YScN2 (space group P4/mmm), +2% strain applied along the [110] axis by vdW-DF2 -> strain-induced change in total energy 4.266 meV/atom, uniaxial tensile stress (negative in compression) 4.796 GPa
PbSbAsO6 (space group P312), +1% biaxial strain in the (0001) plane by PBE -> strain-induced change in total energy 2.270 meV/atom, mean in-plane normal stress in the tension-positive convention 2.763 GPa